{"compound": "F24MgNa8Ni4Sr3", "space_group": "P1, no. 1", "method": "DFT-r2SCAN", "energy per unit mass of cathode active material vs. Na [Wh/kg]": 913}